DFT results

ZnTeO<sub>4</sub> in P2/c | r²SCAN | lattice thermal conductivity in its best direction at 300 K by the Boltzmann equation in r2SCAN 8.09 W/(m K)
Sn<sub>3</sub>Co<sub>2</sub>Te<sub>3</sub> in R-3, temperature: 300 | r²SCAN | lattice thermal conductivity in its best direction at 300 K by the Boltzmann equation in r2SCAN 5.31 W/(m K) | mean lattice thermal conductivity with one isotope of each element at 300 K by the Boltzmann equation in r2SCAN 5.19 W/(m K) | share of the heat-carrying phonons' scattering that is by four-phonon collisions at 300 K by the Boltzmann equation in r2SCAN 5.0 % | free path beyond which half of the heat is carried at 300 K by the Boltzmann equation in r2SCAN 89.9 nm | lattice thermal conductivity along a at 300 K by the Boltzmann equation in r2SCAN 4.93 W/(m K) | lattice thermal conductivity along b at 300 K by the Boltzmann equation in r2SCAN 4.93 W/(m K); vs experimental value: CoSn1.5Te1.5 (alloy, skutterudite): thermal conductivity = 2.8 W/(m K) (298 K, approximate, extrapolated to room temperature)